Calculated properties

* C8H18N4O5 (No. 5): r²SCAN+rVV10 electrons per atom (filled shells, C 2p) 2.6, band centre from the valence band top (filled shells, C 2p) -5.82 eV, electrons per atom (filled shells, H 1s) 0.6, band centre from the valence band top (filled shells, H 1s) -6.43 eV, electrons per atom (filled shells, O 2p) 4.6, band centre from the valence band top (filled shells, O 2p) -4.05 eV
* Au2Pd3Zr (No. 65): DFT (r2SCAN) electrons per atom (filled shells, Zr 4d) 2.8, band centre from the Fermi level (filled shells, Zr 4d) -3.41 eV, electrons per atom (filled shells, Pd 4d) 9.3, band centre from the Fermi level (filled shells, Pd 4d) -3.06 eV, electrons per atom (filled shells, Au 5d) 9.6, band centre from the Fermi level (filled shells, Au 5d) -4.72 eV
* Sn3InTl3S8 (No. 166): r²SCAN+rVV10 electrons per atom (filled shells, Tl 6s) 1.8, band centre from the Fermi level (filled shells, Tl 6s) -5.42 eV, electrons per atom (filled shells, Tl 6p) 1.0, electrons per atom (filled shells, In 5s) 0.9, band centre from the Fermi level (filled shells, In 5s) -7.27 eV, electrons per atom (filled shells, In 5p) 1.6
* ScAc3P2N6 (No. 164): DFT (r2SCAN) electrons per atom (filled shells, Sc 3d) 1.4, band centre from the valence band top (filled shells, Sc 3d) -3.71 eV, electrons per atom (filled shells, Ac 6d) 1.3, band centre from the valence band top (filled shells, Ac 6d) -3.23 eV, electrons per atom (filled shells, Ac 5f) 0.4, band centre from the valence band top (filled shells, Ac 5f) -2.94 eV
* NaLaNb2O7 (I-4m2): DFT (r2SCAN) electrons per atom (filled shells, La 5d) 1.1, band centre from the valence band top (filled shells, La 5d) -2.75 eV, electrons per atom (filled shells, La 4f) 0.2, band centre from the valence band top (filled shells, La 4f) -1.65 eV, electrons per atom (filled shells, Nb 4d) 2.5, band centre from the valence band top (filled shells, Nb 4d) -3.85 eV
* Ga2ZnAgCa (No. 119): DFT (r2SCAN) electrons per atom (filled shells, Ag 4d) 9.7, band centre from the Fermi level (filled shells, Ag 4d) -5.29 eV, electrons per atom (filled shells, Zn 3d) 10, band centre from the Fermi level (filled shells, Zn 3d) -7.42 eV, electrons per atom (filled shells, Ga 4s) 1.4, band centre from the Fermi level (filled shells, Ga 4s) -6.53 eV
* C16H12Br2N2 (No. 9): r²SCAN+rVV10 electrons per atom (filled shells, C 2p) 2.7, band centre from the valence band top (filled shells, C 2p) -5.56 eV, electrons per atom (filled shells, H 1s) 0.6, band centre from the valence band top (filled shells, H 1s) -6.33 eV, electrons per atom (filled shells, N 2p) 3.5, band centre from the valence band top (filled shells, N 2p) -4.86 eV
* In2La2Ca2N (No. 141): DFT (r2SCAN) electrons per atom (filled shells, La 5d) 2.0, band centre from the Fermi level (filled shells, La 5d) -2.08 eV, electrons per atom (filled shells, La 4f) 0.2, band centre from the Fermi level (filled shells, La 4f) -2.19 eV, electrons per atom (filled shells, In 5s) 1.3, band centre from the Fermi level (filled shells, In 5s) -5.60 eV
* Ti8Gd7O26 (No. 1): r²SCAN+U electrons per atom (filled shells, O 2p) 4.9, band centre from the valence band top (filled shells, O 2p) -4.21 eV
* Sr2ZrGeS5 (Cmc21): DFT (r2SCAN) electrons per atom (filled shells, Zr 4d) 2.6, electrons per atom (filled shells, Ge 4s) 1.9, band centre from the valence band top (filled shells, Ge 4s) -6.82 eV, electrons per atom (filled shells, Ge 4p) 1.8, electrons per atom (filled shells, S 3p) 4.9, band centre from the valence band top (filled shells, S 3p) -3.18 eV
* Al4Ni2LuLa (No. 38): DFT (r2SCAN) electrons per atom (filled shells, Lu 4f) 14, band centre from the Fermi level (filled shells, Lu 4f) -5.12 eV, electrons per atom (filled shells, Ni 3d) 8.9, band centre from the Fermi level (filled shells, Ni 3d) -2.18 eV, electrons per atom (filled shells, Al 3p) 2.3, band centre from the Fermi level (filled shells, Al 3p) -2.92 eV
* Hf2ZrCo3 (Cmmm): DFT (r2SCAN) electrons per atom (filled shells, Hf 5d) 3.2, band centre from the Fermi level (filled shells, Hf 5d) -2.59 eV, electrons per atom (filled shells, Zr 4d) 3.2, band centre from the Fermi level (filled shells, Zr 4d) -2.51 eV, electrons per atom (filled shells, Co 3d) 7.7, band centre from the Fermi level (filled shells, Co 3d) -2.50 eV
* Al2AuCu3 (No. 12): DFT (r2SCAN) electrons per atom (filled shells, Cu 3d) 9.8, band centre from the Fermi level (filled shells, Cu 3d) -3.45 eV, electrons per atom (filled shells, Au 5d) 9.6, band centre from the Fermi level (filled shells, Au 5d) -6.02 eV, electrons per atom (filled shells, Al 3p) 2.5, band centre from the Fermi level (filled shells, Al 3p) -4.56 eV
* Ti2TaFe3 (P4/mmm): DFT (r2SCAN) electrons per atom (filled shells, Ti 3d) 2.9, band centre from the Fermi level (filled shells, Ti 3d) -2.17 eV, electrons per atom (filled shells, Ta 5d) 4.1, band centre from the Fermi level (filled shells, Ta 5d) -3.04 eV, electrons per atom (filled shells, Fe 3d) 6.9, band centre from the Fermi level (filled shells, Fe 3d) -2.06 eV
* Mo2AlKO8 (No. 164): DFT (r2SCAN) electrons per atom (filled shells, O 2p) 4.8, band centre from the valence band top (filled shells, O 2p) -2.07 eV
* Ni16Zr6Ge7 (No. 225): DFT (r2SCAN) electrons per atom (filled shells, Ge 4p) 3.3, band centre from the Fermi level (filled shells, Ge 4p) -4.33 eV